Computed values

| compound | symmetry | case | functional | remark | A_iso(¹⁷⁷Hf) [MHz] | ¹⁷⁷Hf anisotropic hyperfine parameter b (A∥ = a + 2b) [MHz] |
|---|---|---|---|---|---|---|
| monoclinic HfO2 | P21/c, no. 14 | yttrium–fluorine defect pair (Y_Hf–F_O), charge -1, spin 1/2, on the O site with 3 Hf at a mean 2.08 Å, about C1 symmetry, nucleus: Hf with 6 O at 2.07 to 2.27 Å and 1 F at 2.16 Å, with the most spin | r2SCAN on HSE06 geometries | hardly checked against measurements for such a metal; the orbital term is left out, and may be large; the isotropic part lacks core polarization | -12.0 | 5.58 |